Simulation summary

Crystal & Symmetry & System & Functional & Remark & Minimum stable charge q$_{min}$ [e] \\
\hline
Al7BN8 & Cm & C on B's site, an ordered alloy & r2SCAN with HSE06 band edges & a further charge may be stable; this method missed its lab check & -2 \\
antimonselite (Sb$_{2}$Se$_{3}$) & - & Ag interstitial defect ($\mathrm{Ag_{i}}$) & hybrid DFT (HSE06) & a lower state may be missing; this method missed its lab check & -1 \\